Computed values

HfRuPtSi2 (I-4m2), Co substituting for Pt, 1 in 5; GGA-PBEsol; density of states within about 0.4 eV of the Fermi level 0.378 states/eV per atom
triclinic AuTeH (P-1); SCAN+rVV10; density of states within about 0.4 eV of the Fermi level 0.124 states/eV per atom
monoclinic Cu$_{3}$Ni (C2/m); HISS; density of states within about 0.4 eV of the Fermi level 0.218 states/eV per atom
Nb5Te4 (I4/m); HSE; density of states within about 0.4 eV of the Fermi level 0.443 states/eV per atom
CoAg (P3m1); GGA-PBEsol; density of states within about 0.4 eV of the Fermi level 0.711 states/eV per atom; spin polarisation near the Fermi level -57.09 %; largest spin moment on one atom 1.777 μB
rhombohedral FeV$_{3}$Hf$_{2}$ (R-3m), Zr$_{\mathrm{Hf}}$ defect, 1 in 8; HSE; density of states within about 0.4 eV of the Fermi level 0.724 states/eV per atom
trigonal Co$_{2}$Ru$_{3}$Mo$_{2}$ (P3m1); HSE12; density of states within about 0.4 eV of the Fermi level 0.514 states/eV per atom; spin polarisation near the Fermi level -1.17 %; largest spin moment on one atom 2.369 μB
rhombohedral Pd$_{4}$Hf$_{3}$ (R-3), neutral Hf$_{\mathrm{Pd}}$ defect (14-fold site), 28-atom cell; GGA-PBEsol; density of states within about 0.4 eV of the Fermi level 0.794 states/eV per atom
monoclinic MoNb$_{2}$TaAs$_{8}$ (Pm); DFT-LDA; density of states within about 0.4 eV of the Fermi level 0.344 states/eV per atom
trigonal SnGeSi$_{4}$ (P3m1), neutral Si$_{\mathrm{Sn}}$ defect (next to 3 Ge and 1 Si), 36-atom cell; r2SCAN+SOC; density of states within about 0.4 eV of the Fermi level 0.043 states/eV per atom
L12 Pd$_{3}$Ti (Pm-3m); LDA (VWN); density of states within about 0.4 eV of the Fermi level 0.911 states/eV per atom
6R-tantalum disulfide; BEEF-vdW; density of states within about 0.4 eV of the Fermi level 0.545 states/eV per atom